- theta-CuAl2 (I4/mcm), r2SCAN structure: DFT (PBEsol) mean Fermi velocity 11.7 ×10⁵ m/s
- CaCdPb (P-62m), at the r2SCAN equilibrium geometry: DFT (r2SCAN) mean Fermi velocity 5.28 ×10⁵ m/s
- L12 LuPt3 (Pm-3m), r2SCAN structure: r2SCAN + SOC mean Fermi velocity 4.69 ×10⁵ m/s
- Ir2Si (Pnma), r²SCAN geometry, b < a < c setting: hybrid DFT (HSE06) mean Fermi velocity 4.54 ×10⁵ m/s
- Nb5B6 (Cmmm), r2SCAN cell and atomic positions, with b > c > a: DFT (PBEsol) mean Fermi velocity 6.20 ×10⁵ m/s
- CaRu2As2 (I4/mmm), at the r2SCAN equilibrium geometry: DFT (r2SCAN) mean Fermi velocity 6.22 ×10⁵ m/s
- TaReSi (Ima2), r2SCAN-relaxed structure, c < a < b: DFT (r2SCAN) mean Fermi velocity 3.12 ×10⁵ m/s
- Rh2P (Fm-3m), at the r2SCAN equilibrium geometry: DFT (PBEsol) mean Fermi velocity 8.85 ×10⁵ m/s